DFT results

Compound  Space group  System  Functional  Remark  Result
InP  F-43m  Al on In's site at the coherent twin boundary on (111), a rotation twin, charge 0  r2SCAN (VASP)  -  V_rel (far from the fault) -13.5 Å^3
w-AlN  -  Ti(Al), lowest formation energy configuration for each q  r2SCAN meta-GGA  not checked against measurements  Ω_rel at q = 0 4.8 Å^3; slope of the defect formation energy versus biaxial strain in the (001) plane (tensile positive) for charge state 0 -142 meV/%; rate of change of the formation energy with uniaxial-stress tensile strain along [100], q = 0, lowest value over orientations -57 meV/%; strain sensitivity of the defect formation energy under [100] uniaxial tensile stress, signed maximum over orientations (q = 0) -39 meV/%
baddeleyite-type HfO2  -  Sn(i), at the lowest point of the migration energy curve  HSE06 hybrid DFT  a rival form or path lies close; not checked against measurements  relaxation volume for q = +4, EF at the VBM 15.7 Å^3; relaxation volume of the defect with charge +4, electron chemical potential at the CBM 15.9 Å^3
4H-SiC  P63mc  interstitial Ti, in its lowest form at each charge  r2SCAN meta-GGA  not checked against measurements  relaxation volume for q = +1, EF at the VBM 12.8 Å^3; relaxation volume of the defect with charge +1, electron chemical potential at the CBM 13.1 Å^3; biaxial strain coefficient of the formation energy ((001) plane, tensile strain positive) in charge state +1, Fermi energy at the valence-band maximum -456 meV/%; ∂E_form/∂ε for [100] uniaxial loading with free lateral relaxation, tensile strain positive, charge +1, Fermi energy at the VBM -182 meV/%
diamond cubic Si  Fd-3m  Al on Si's site next to In on Si's site, in its lowest form at each charge  DD-r2SCAN  the pair may not be bound  relaxation volume for q = -2, EF at the VBM 16.3 Å^3; relaxation volume of the defect with charge -2, electron chemical potential at the CBM 21.7 Å^3; biaxial strain coefficient of the formation energy ((001) plane, tensile strain positive) in charge state -2, Fermi energy at the valence-band maximum -127 meV/%; lowest slope of formation energy vs. tensile strain among defect orientations, uniaxial stress along [110], charge -2, Fermi level at the valence band maximum -62 meV/%; upper limit over orientations of the formation energy vs. tensile strain slope, uniaxial stress along [110], charge -2, Fermi energy at the valence band edge -57 meV/%
beta-Ga2O3  #12  Cu(Ga), lowest formation energy configuration for each q  HSE06 hybrid DFT  not checked against measurements  relaxation volume for q = +1, EF at the VBM 0.9 Å^3; relaxation volume of the defect with charge +1, electron chemical potential at the CBM 8.3 Å^3
theta-Al2O3  -  H(i)-H(i) pair, lowest formation energy configuration for each q  HSE06 hybrid DFT  not checked against measurements  Ω_rel at q = 0 6.1 Å^3; slope of the defect formation energy versus biaxial strain in the (001) plane (tensile positive) for charge state 0 -122 meV/%; strain coefficient of the formation energy for uniaxial stress along [100], tension positive, charge state q = 0 -67 meV/%
cubic Y2O3  Ia-3  interstitial H next to interstitial O, in its lowest form at each charge  HSE06 hybrid DFT  not checked against measurements  relaxation volume for q = -1, EF at the VBM 9.6 Å^3; relaxation volume of the defect with charge -1, electron chemical potential at the CBM 4.9 Å^3; biaxial strain coefficient of the defect formation energy ((001) plane, tensile positive), lowest value over all orientations, charge state -1, Fermi energy at the valence-band edge -147 meV/%; maximum dE_f/dε over defect orientations for biaxial tensile strain in the (001) plane, q = -1, EF at the VBM -51 meV/%; lowest slope of formation energy vs. tensile strain among defect orientations, uniaxial stress along [110], charge -1, Fermi level at the valence band maximum -109 meV/%; upper limit over orientations of the formation energy vs. tensile strain slope, uniaxial stress along [110], charge -1, Fermi energy at the valence band edge -9 meV/%
alpha-quartz SiO2  -  Ir(Si), lowest formation energy configuration for each q  HSE06 hybrid DFT  not checked against measurements  relaxation volume for q = -1, EF at the VBM 11.1 Å^3; relaxation volume of the defect with charge -1, electron chemical potential at the CBM -5.7 Å^3
beta-Si3N4  -  P(Si)-V(N) pair, lowest formation energy configuration for each q  DD-r2SCAN  not checked against measurements  relaxation volume for q = -3, EF at the VBM 9.0 Å^3; relaxation volume of the defect with charge -3, electron chemical potential at the CBM 2.2 Å^3
cubic BAs  #216  H(i), lowest formation energy configuration for each q  HSE06 hybrid DFT  not checked against measurements  relaxation volume for q = -1, EF at the VBM 6.4 Å^3; relaxation volume of the defect with charge -1, electron chemical potential at the CBM 7.5 Å^3; biaxial strain coefficient of the formation energy ((001) plane, tensile strain positive) in charge state -1, Fermi energy at the valence-band maximum -88 meV/%; lowest slope of formation energy vs. tensile strain among defect orientations, uniaxial stress along [110], charge -1, Fermi level at the valence band maximum -68 meV/%; upper limit over orientations of the formation energy vs. tensile strain slope, uniaxial stress along [110], charge -1, Fermi energy at the valence band edge -19 meV/%
hexagonal La2O3  P-3m1  interstitial O, in its lowest form at each charge  r2SCAN meta-GGA  not checked against measurements  relaxation volume for q = -2, EF at the VBM 9.1 Å^3; relaxation volume of the defect with charge -2, electron chemical potential at the CBM 8.5 Å^3; biaxial strain coefficient of the formation energy ((001) plane, tensile strain positive) in charge state -2, Fermi energy at the valence-band maximum -208 meV/%; ∂E_form/∂ε for [100] uniaxial loading with free lateral relaxation, tensile strain positive, charge -2, Fermi energy at the VBM -40 meV/%